According to r2SCAN+rVV10, TiMnTe2 (P-3m1, trigonal) has a volume of 23.7 Å^3/atom.

According to r2SCAN, the (301) surface of Ag2HgMoS4 (I-42m) has a surface energy per unit area of 0.12 J/m².

At the r2SCAN level, NbMn2Sb (I4/mmm, tetragonal) shows a bulk modulus B of 86 GPa.

According to r2SCAN+U, Rh3CrO6 (R3, rhombohedral) has a heat of formation of -1.31 eV/atom.

At the r2SCAN level, the (001) Sc2Be2CO3 surface (P2_1, monoclinic) (remark: may be polar) shows a surface energy per unit area of 1.40 J/m².

According to r2SCAN, AlMn2Nb2 (C2/m, monoclinic) has a volume of 15.3 Å^3/atom.

According to r2SCAN, Co3Hf2Si (P6_3/mmc, hexagonal) has a calculated VBM–CBM gap of 0.00 eV.

According to r2SCAN+U, AlFeO3 (C2/m, monoclinic) has a total magnetic moment per atom of 0.00 μ_B/atom. In the lab, AlFeO3 (orthorhombic, Pna21) shows a saturation moment per atom of 0.08 μB (powder, approximate, spontaneous magnetization per Fe).